Simulation summary

GaAs, H at an interstitial site, q = 0, S = 1/2, approximately C_3v symmetry / DD-PBE0 on HSE06 geometries (remark: this charge is never the stable one) / total spin population on the As atoms: 0.55 electrons / total spin population on the Ga atoms: 0.32 electrons / total spin population on the H atoms: 0.13 electrons
α-quartz SiO2 in P3_221, As-vacancy pair (As(Si)–V(O)), defect charge 0, electron spin 1/2, point symmetry ~C1 / r²SCAN on HSE06 geometries / total spin population on the As atoms: 0.17 electrons / total spin population on the O atoms: 0.29 electrons / total spin population on the Si atoms: 0.54 electrons